Simulation summary

Task: estimate the AM05 result for Zn4NiLa (space group P-6m2, #187).
Answer: density of states within about 0.2 eV of the Fermi level 0.590 states/eV per atom